DFT results

- Ba6Mg2In (Fmmm), neutral Ba vacancy (next to 9 Ba, 1 In and 3 Mg), 27-atom cell, from the pure elements: HSE06 hybrid DFT (remark: doubtful: it includes the strain energy of another functional's geometry) defect formation enthalpy ΔH_f 1.5 eV
- ordered Hg0.5Zn0.5S (Pm), neutral interstitial sulfur (S(i)), 24 atoms per supercell, pure elements as reference: GGA-PBEsol defect formation enthalpy ΔH_f 1.6 eV
- Y3Ir2NiAl3 (P31m), neutral iridium monovacancy (V(Ir)), 27 atoms per supercell, pure elements as reference: r2SCAN meta-GGA defect formation enthalpy ΔH_f 2.0 eV
- Y2SiSe (P4/mmm), neutral Y vacancy (next to 4 Se and 2 Si), 32-atom cell, from the pure elements: HSE06 hybrid DFT (remark: doubtful: it includes the strain energy of another functional's geometry) defect formation enthalpy ΔH_f 4.4 eV
- CaMg2Zn9 (C2/m), neutral calcium antisite on the magnesium site (Ca(Mg)), 36 atoms per supercell, pure elements as reference: HSE06 hybrid DFT (remark: doubtful: it includes the strain energy of another functional's geometry) defect formation enthalpy ΔH_f 0.0 eV
- Pt4Ni3Al2 (C2/m), neutral aluminum antisite on the nickel site (Al(Ni)) (next to 3 Al, 3 Ni and 6 Pt), 36 atoms per supercell, pure elements as reference: r2SCAN+rVV10 (remark: doubtful: it includes the strain energy of another functional's geometry) defect formation enthalpy ΔH_f -1.7 eV
- IrBiSb (P-1), neutral iridium antisite on the antimony site (Ir(Sb)), 36 atoms per supercell, pure elements as reference: HSE06 hybrid DFT defect formation enthalpy ΔH_f 3.7 eV
- Sc5Pd2Au (I4/mcm), neutral palladium antisite on the scandium site (Pd(Sc)) (12-fold site), 32 atoms per supercell, pure elements as reference: HSE06 hybrid DFT (remark: doubtful: it includes the strain energy of another functional's geometry) defect formation enthalpy ΔH_f -0.6 eV
- Hf4CN3 (P4/mmm), neutral C vacancy, 32-atom cell, from the pure elements: GGA-PBEsol defect formation enthalpy ΔH_f 1.7 eV
- YPd6Al (P4/mmm), neutral yttrium monovacancy (V(Y)), 32 atoms per supercell, pure elements as reference: r2SCAN meta-GGA defect formation enthalpy ΔH_f 5.3 eV
- K2PdF4 (P4/mmm), neutral fluorine monovacancy (V(F)), 28 atoms per supercell, pure elements as reference: GGA-PBEsol defect formation enthalpy ΔH_f 4.0 eV
- YRhNiB2C (I-4m2), neutral rhodium antisite on the nickel site (Rh(Ni)), 30 atoms per supercell, pure elements as reference: HSE06 hybrid DFT (remark: doubtful: it includes the strain energy of another functional's geometry) defect formation enthalpy ΔH_f -0.3 eV